| compound | symmetry | case | theory | remark | result |
|---|---|---|---|---|---|
| W2Cu5Pt7Ni2 | I-42m | - | MACE-MPA-0 (machine-learned potential) | - | speed of sound (shear waves, polycrystal) 2.171 km s⁻¹; Debye temperature from elastic constants 301.8 K |
| RhSn | #194 | (10-10)-oriented surface, slab thickness = 10.1 Å | DFT-PBEsol | - | work function φ 4.28 eV |
| La3Bi2S | #164 | - | SCAN+rVV10 | doubtful: it includes the strain energy of another functional's geometry | formation energy from the elements -1.62 eV/atom |
| FeCo2Ga | #225 | point defect Sn(Co), substitution level 1/16 | DFT (r2SCAN) | - | substitution energy E_sub 2.45 eV |
| Pd5Au4Bi | #123 | (110)-oriented surface, slab thickness = 4.7 Å | DFT (r2SCAN) | - | work function φ 4.96 eV |
| Au5Ag4In2 | #55 | - | DFT-PBEsol | - | bulk modulus K 118 GPa |
| PdAu3Al | #12 | - | OFR2 | - | DOS within ~0.4 eV of EF 0.307 states/eV per atom |
| RuCuAl2 | #225 | (110)-oriented surface, slab thickness = 10.5 Å | DFT-PBEsol | - | surface energy per unit area 1.61 J/m² |
| IrCo7Ni2 | #12 | (100)-oriented surface, slab thickness = 6.2 Å | DFT-PBEsol | - | DOS within ~0.2 eV of EF 1.335 states/eV per atom; spin polarization around the Fermi energy -57.63 %; max. atomic spin moment ms 1.909 Bohr magnetons |
| Cs2AuMnBr6 | I4/mmm | (100) surface, 7.7 Å film | r²SCAN+rVV10 | - | net spin moment 0.40 Bohr magnetons per atom |
| Cr3Ir | #223 | point defect Cd(Ir), substitution level 1/8 | hybrid DFT (HSE06) | - | substitution energy E_sub 2.56 eV |
| NiGaO3 | - | (001)-cut slab, film thickness ca. 9 Å, {0001} surface in the underlying hexagonal setting, In substitution at the outermost Ga positions | DFT (r2SCAN) | - | max. atomic spin moment ms 1.618 Bohr magnetons |
| MgPSe3 | #148 | two-dimensional (2D) nanosheet, number of layers: 2 | optB86b-vdW | - | electron affinity (EA) 3.92 eV |
| CeCoC2 | #9 | (010)-oriented surface, slab thickness = 5.2 Å | HISS | - | theoretical lowest direct bandgap 0.757 eV |
| Rb2SrSnTe4 | #121 | - | hybrid DFT (HSE06) | - | theoretical Eg 2.02 eV |
| Ta3W3SiGe2 | #174 | - | AM05 | doubtful: it includes the strain energy of another functional's geometry | formation energy from the elements -0.27 eV/atom |
| Ti8Pd2CoCu | #12 | - | DFT (r2SCAN) | - | ρ 6.462 g/cm³; average nearest-neighbor distance 2.665 Å; lattice parameter along the a axis 8.645 Å; length of lattice vector b 8.641 Å; lattice constant c 5.394 Å; interaxial angle β in the conventional cell 113.6 deg |
| ZrNbAl4 | F-43m | neutral Nb vacancy, 24-atom cell, from the pure elements | optB88-vdW | doubtful: it includes the strain energy of another functional's geometry | E_f 2.48 eV |
| Zr2AgS4 | #141 | point defect V(Zr)[0], 28-atom supercell | revTPSS | - | DOS within ~0.4 eV of EF 0.054 states/eV per atom |
| Al3PAsSb | #21 | - | PET-MAD-S 1.6 (machine-learned potential) | - | Voigt–Reuss–Hill shear modulus 36.76 GPa; isotropic Young's modulus in the Voigt–Reuss–Hill (VRH) scheme 92.60 GPa; Voigt-Reuss-Hill Poisson ratio ν_VRH 0.259; Vickers hardness (empirical model) 5.551 GPa |
| Ni2Au3CuSn6 | #162 | (11-20)-oriented surface, slab thickness = 7.2 Å | AM05 | - | DOS within ~0.2 eV of EF 0.556 states/eV per atom |
| Ag7In3 | #2 | point defect V(Ag)[0] (site 4 of 4), 30-atom supercell | DFT (r2SCAN) | - | average displacement of first-nearest-neighbor atoms away from the defect site -0.039 Å; largest displacement magnitude among host-lattice atoms 0.131 Å |
| Ta2WMoP4 | #187 | (11-20)-oriented surface, slab thickness = 4.9 Å | hybrid DFT (HSE06) | doubtful: it includes the strain energy of another functional's geometry | surface energy per unit area 2.37 J/m² |
| Ba3P2O2Se6 | #164 | - | DFT (r2SCAN) | - | mean atomic volume 28.1 Å³ per atom |